DFT results

## Nb2N (P-31m), C trapped at a vacancy of Nb, C next to 5 Nb and 2 N
r2SCAN+rVV10 on rescaled r2SCAN geometries results
remark: not checked against measurements; the lowest interstitial has a host atom off its site, which may take a high barrier to reach; in the undisturbed crystal it would dissolve less, bind to vacancies more strongly and perhaps move faster; a site further from the vacancy may bind it more
binding energy of interstitial C to the vacancy (positive if they attract, without zero-point energy): -0.08 eV
binding energy of interstitial C to the vacancy (positive if they attract, with zero-point energy from r2SCAN): -0.07 eV

## a-In-Zn-O (cation ratio In:Zn = 5:1), O atom (neighbours In at 2.10 Å (which has 5 O), In at 2.22 Å (6 O), In at 2.28 Å (6 O), In at 2.31 Å (5 O); 2.45 Å from the defect) at an O vacancy holding one H (charge +1; as H on metal; the missing O was bonded to 3 In and 1 Zn; nearest metals In at 1.8 Å, In at 2.0 Å, Zn at 2.2 Å, In at 2.4 Å and In at 3.4 Å)
LAK on r2SCAN geometries results
remark: such values missed their lab check; a learned potential made the glass; includes a lasting rearrangement of the glass; the sign means little, as η is near 1
quadrupole coupling C_Q of ¹⁷O: 1.09 MHz
field-gradient asymmetry η: 0.97

## monoclinic zirconium oxide, N(O)–Ti(Zr) center, charge 0, spin 1/2, on the O site with 3 Zr at a mean 2.09 Å, about C1 symmetry, nucleus: N with 1 Ti at 1.96 Å and 2 Zr at 2.18 to 2.24 Å, part of the defect and with the most spin
r2SCAN on HSE06 geometries results
remark: this charge is never the stable one; in a test radical the isotropic part was over 25% off the all-electron value
isotropic ¹⁴N hyperfine coupling a: 42.0 MHz
axial ¹⁴N hyperfine coupling b (A∥ = a + 2b): 36.0 MHz

## exchange reaction H4SiO4 + [AsO2(H3SiO4)(OH)]⁻ ⇌ H2O + [AsO2(H3SiO4)2]⁻ in aq. solution, ligand, in any protonation state: silicate
LC-ωPBE-D3(BJ)/SMD//B3LYP-D4 with no outer waters results
remark: not checked against measurements, and ωB97M-V/SMD's mean absolute error on binding constants is 9.3 log units
log10 of the equilibrium constant at 25 °C: -0.6

## Zn replacing Hf near the interface of an amorphous HfO2 layer on amorphous InGa3Zn2O8, interface 2, depth 2.5 Å into a-HfO2, 6 oxygen neighbors
r²SCAN results
remark: one site in one model; a metastable level in HSE06; the glass itself may hold the carrier; not converged with the cell's size; the same calculation in HSE06 missed its lab check
transition level above valence band of amorphous InGa3Zn2O8 (-1/-2): 0.41 eV

## c(4×4)α reconstruction of clean GaAs(001), reaction Si2H6(g) → SiH3* + SiH3* (dissociative adsorption; SiH3 goes to the Ga atom and SiH3 to the As atom) at the two atoms of one dimer (bare Ga and bare As), at the center dimer of a dimer block, 1.28 nm² supercell
r2SCAN+rVV10 results
remark: not checked against measurements
adsorption energy before reaction (negative if bound): -0.54 eV
reaction energy (from the separated reactants to the product): -0.90 eV

## CH3CH2CH2CH adsorbed on Co/Si-terminated CoSi2(110)
rev-vdW-DF2 results
shortest bond from adsorbate C to surface Si: 1.93 Å
longest C-C bond length within the adsorbate: 1.53 Å

## Al(CH3)3Cl* dissociation to Al(CH3)3* + Cl* at the (0001) surface of ruthenium
harmonic transition-state theory on RPBE//rev-vdW-DF2 results
remark: only an estimate, as no saddle converged
log10 of the backward rate constant in s⁻¹ (300 °C, per site at unit coverages): 12.7

## iridium (Fm-3m, no. 225), cleavage through a sheet of Cu on Ir sites in the (111) plane, Γ_Cu = 3.91 nm⁻² (1 per 4 primitive 2D cells), cell charge q = 0, cleaved between atomic planes spaced by 2.22 Å
PBEsol on rescaled r2SCAN geometries results
remark: not checked against measurements
relaxed work of separation (both faces together): 5.18 J/m²

## crystalline MnCl2 (R-3m), etch reaction MnCl2(s) + NMe3(g) → MnCl2(NMe3)(g)
rev-vdW-DF2//r2SCAN+rVV10 results
remark: only r2SCAN+rVV10 has a lab check's verdict
overall reaction energy per atom removed: 0.82 eV

## InGaZnO4 (P2/m), Li on Zn's site next to Sn on Ga's site, Ga and Zn ordered in rows, charge +1, spin 1/2, about C1 symmetry, nucleus: O with 2 Ga at 1.91 to 2.12 Å and 2 Zn at 1.97 to 2.01 Å, 2.69 Å from the atom with the most spin
r2SCAN on HSE06 geometries results
remark: in a test radical the isotropic part was over 25% off the all-electron value
isotropic ¹⁷O hyperfine coupling a: -5.40 MHz
axial ¹⁷O hyperfine coupling b (A∥ = a + 2b): -7.21 MHz

## the aqueous cleavage of the Si-O bond of Si(CH3)F2-OSiH3 (a cluster model of a low-k organosilicate) by HF with H3O⁺, 3 further explicit waters, etchant at 1 mol/L, its parts already together, associative path
r2SCAN-D4/SMD//B3LYP-D4 results
remark: this method missed its lab check; the change with temperature is unreliable
log10 of the Eyring rate per bond in s⁻¹ (80 °C, 1 mol/L of preassociated etchant): 1.8